Calculated properties

C3 Hf3 O1 Zr1 (Pmmm)
functional: LDA
remark: doubtful: it includes the strain energy of another functional's geometry
energy of formation: -1.6 eV per atom

ScBi2FeO6 (R3)
functional: r²SCAN+rVV10
remark: not the ground state; doubtful: it includes the strain energy of another functional's geometry
energy of formation: -2.1 eV per atom

Ga4 N3 P1 (P-43m)
functional: r2SCAN
energy of formation: -0.4 eV per atom

Ag4 Mg1 Sn1 (F-43m)
functional: PBE
energy of formation: 0.0 eV per atom

N1 Sc1 (P-6m2)
functional: rev-vdW-DF2
energy of formation: -1.7 eV per atom
lab value: N1 Sc1 (Fm-3m): formation enthalpy -75 kcal/mol (298 K)

NaLiAsPN4 (I-4)
functional: PET-OMAD-S (machine-learned potential)
energy of formation: -0.4 eV per atom

Al1 I2 Pb2 Pt3 (Imm2)
functional: rev-vdW-DF2
energy of formation: -0.2 eV per atom

rock-salt AgCl (Fm-3m), rock-salt (B1) input geometry
functional: MACE-MPA-0+D3(BJ) (machine-learned potential)
energy of formation: -0.6 eV per atom
lab value: formation enthalpy -127 kJ/mol (298 K)

Hf1 S4 Sn1 (P2/m)
functional: vdW-DF
energy of formation: -1.1 eV per atom

Cd1 Cu2 Ge3 O6 (P4mm)
functional: rev-vdW-DF2
energy of formation: -0.9 eV per atom

Ag1 Cu2 Ti1 (F-43m)
functional: r2SCAN
remark: doubtful: it includes the strain energy of another functional's geometry
energy of formation: 0.1 eV per atom

Ca1 O6 Sn2 Sr1 (Pmma), ordered Pmma structure with 33% unlike-atom pairs
functional: MACE-MPA-0 (machine-learned potential)
energy of formation: -2.4 eV per atom

Mg6 S5 Se1 (P3m1)
functional: PET-MAD-S 1.6 (machine-learned potential)
energy of formation: -1.6 eV per atom

Li2Bi2SO3 (Imm2)
functional: revTPSS
remark: doubtful: it includes the strain energy of another functional's geometry
energy of formation: -1.2 eV per atom

O2 Ti1 (P4_2/nmc)
functional: LDA
energy of formation: -3.3 eV per atom
lab value: O2 Ti1 (phase not stated): formation enthalpy -939.7 kJ/mol (298.15 K)

Cu1 S2 Zn1 (P-4m2)
functional: PET-OMat-S (machine-learned potential)
energy of formation: -0.5 eV per atom

Ni3 Pd1 Si4 (Pm)
functional: PBE
remark: doubtful: it includes the strain energy of another functional's geometry
energy of formation: -0.5 eV per atom

Al1 In1 N2 (I-42d)
functional: PBEsol
energy of formation: -0.7 eV per atom

Bi3 Ge1 Sc1 Se7 (P3m1)
functional: LDA
remark: doubtful: it includes the strain energy of another functional's geometry
energy of formation: -0.6 eV per atom

CaLuScTe2Se2 (P2/m)
functional: optB88-vdW
energy of formation: -1.7 eV per atom

P2 Ta1 (C2/m)
functional: PBE
energy of formation: -0.7 eV per atom

In2GaP3 (I-4m2)
functional: PET-OMat-S+D3(BJ) (machine-learned potential)
energy of formation: -0.2 eV per atom

Nb1 S5 Ta1 (Pm)
functional: PBEsol
remark: doubtful: it includes the strain energy of another functional's geometry
energy of formation: -0.7 eV per atom

B1 HfN
functional: PBEsol
energy of formation: -2.0 eV per atom
lab value: formation enthalpy -88.24 kcal/mol, or -1.913 eV/atom (cubic)